{"compound": "NiMgYbH4", "space_group": "P2_13, no. 198", "method": "DFT-r2SCAN", "E_f [eV atom⁻¹]": -0.46}
{"compound": "copper aluminum disulfide", "space_group": "P-4m2, no. 115", "method": "DFT-r2SCAN", "E_f [eV atom⁻¹]": -0.96}
{"compound": "Cr2Dy2C3", "space_group": "C2/m, no. 12", "method": "DFT-r2SCAN", "E_f [eV atom⁻¹]": -0.37}
{"compound": "TaCu3Te2S2", "space_group": "Cmm2, no. 35", "method": "DFT-r2SCAN", "E_f [eV atom⁻¹]": -0.52}
{"compound": "manganese orthostannate", "space_group": "Imma, no. 74", "method": "r²SCAN+U", "E_f [eV atom⁻¹]": -1.99}
{"compound": "WScBa2O6", "space_group": "R-3m, no. 166", "method": "r²SCAN+U", "E_f [eV atom⁻¹]": -3.18}
{"compound": "YBa4SbO8", "space_group": "Cmmm, no. 65", "method": "DFT-r2SCAN", "E_f [eV atom⁻¹]": -2.91}
{"compound": "TiP2O6F2", "space_group": "P-3m1, no. 164", "method": "r²SCAN+rVV10", "E_f [eV atom⁻¹]": -2.83}
{"compound": "Zr2SrBa2O7", "space_group": "I4/mmm, no. 139", "method": "DFT-r2SCAN", "E_f [eV atom⁻¹]": -3.45}
{"compound": "CrB-type niobium monoboride", "space_group": "Cmcm, no. 63", "method": "DFT-r2SCAN", "E_f [eV atom⁻¹]": -0.85}
{"compound": "GaInZnS4", "space_group": "I-4, no. 82", "method": "DFT-r2SCAN", "E_f [eV atom⁻¹]": -0.86}
{"compound": "NaY(CO3)F2", "space_group": "Pnma", "method": "DFT-r2SCAN", "E_f [eV atom⁻¹]": -2.95}